DFT results

cubic KRbNaInF6 [F-43m]
functional: LDA+SOC
remark: doubtful: the cell and its end members may not have kept one structure
formation energy referenced to the Fm-3m phases of Rb2NaInF6 and K2NaInF6: 0.760 meV per atom